Calculated properties

| Formula | Space group | Case | Theory | Remark | Result |
|---|---|---|---|---|---|
| tantalum silicide (TaSi2) | No. 180 | free-standing [2-1-10] NW (diameter 0.83 nm), periodic Ta6Si12 cell of 18 atoms, current parallel to the wire, at 300 K | RPBE on rescaled r2SCAN geometries | not checked against measurements; partly reconstructed from the ideal cut | G_ball 3.33 G₀; Sharvin conductance per unit area 0.466 ×10¹⁵ S/m²; per-area ballistic conductance ratio (G/A)/(G/A)_bulk 1.26; electrical conductivity normalized to the bulk value for the same constant relaxation time 1.38 |
| vanadium silicide (VSi2) | No. 180 | free-standing [2-1-10] NW (diameter 0.97 nm), periodic V9Si18 cell of 27 atoms, current parallel to the wire, at 300 K | PBEsol on rescaled r2SCAN geometries | not checked against measurements; partly reconstructed from the ideal cut | ballistic conductance for a Fermi level shift of -0.2 eV 4.40 G₀; ballistic conductance for a Fermi level shift of -0.1 eV 4.84 G₀; ballistic conductance for a Fermi level shift of +0.1 eV 3.57 G₀; ballistic conductance for a Fermi level shift of +0.2 eV 2.93 G₀ |
| Cu3Al intermetallic | No. 59 | free-standing [001] NW (diameter 0.64 nm), with a the shorter of a and b, 12 atoms per period, composition Al3Cu9, 300 K, current flowing along the wire | DFT-r2SCAN | not checked against measurements; partly reconstructed from the ideal cut; another spin state competes | G_ball 3.92 G₀; Sharvin conductance per unit area 0.942 ×10¹⁵ S/m²; per-area ballistic conductance ratio (G/A)/(G/A)_bulk 0.998; electrical conductivity normalized to the bulk value for the same constant relaxation time 0.652 |
| Pt2Al3 intermetallic | No. 164 | free-standing [10-10] NW (diameter 1.03 nm), periodic Al22Pt16 cell of 38 atoms, current parallel to the wire, at 300 K | DFT-r2SCAN | not checked against measurements | G_ball 4.41 G₀; Sharvin conductance per unit area 0.412 ×10¹⁵ S/m²; per-area ballistic conductance ratio (G/A)/(G/A)_bulk 0.853; electrical conductivity normalized to the bulk value for the same constant relaxation time 0.426 |